First-principles data

Within HSE06 + SOC, n-type conduction in monoclinic Cd2Si2AsP3 (C2) is found to have a (S²σ/τ)_max at T = 300 K of 6.6 ×10¹⁰ W/(m K² s), a (S²σ/τ)_max at T = 600 K of 24 ×10¹⁰ W/(m K² s) and a (S²σ/τ)_max at T = 900 K of 51 ×10¹⁰ W/(m K² s). Within r2SCAN, tetragonal Hf2Ni2AlSb (I-42d) is found to have a max. thickness-shear k² of 0.3 %, a maximum e31,f of 0.26 C/m2 and a largest piezoelectric energy harvesting (PEH) figure of merit of 0.32 GPa. tetragonal YScOSe2 (P4/nmm) was studied in r2SCAN, where its 298 K rms displacement ⟨u_c²⟩^(1/2) of yttrium atoms equals 0.111 angstrom, its √⟨u_⊥c²⟩ of Y at 298 K equals 0.076 angstrom, its 298 K rms displacement ⟨u_c²⟩^(1/2) of scandium atoms equals 0.101 angstrom, its √⟨u_⊥c²⟩ of Sc at 298 K equals 0.092 angstrom, its 298 K rms displacement ⟨u_c²⟩^(1/2) of oxygen atoms equals 0.117 angstrom and its √⟨u_⊥c²⟩ of O at 298 K equals 0.073 angstrom. Within HSE06 + SOC, n-type conduction in monoclinic La4Te3S4 (C2/m) is found to have a Seebeck coefficient S at T = 600 K and doping concentration 1e+18 cm⁻³ of -691 uV/K, a Seebeck coefficient S at T = 600 K and doping concentration 1e+19 cm⁻³ of -493 uV/K, a Seebeck coefficient S at T = 600 K and doping concentration 1e+20 cm⁻³ of -296 uV/K and a Seebeck coefficient S at T = 600 K and doping concentration 1e+21 cm⁻³ of -98 uV/K.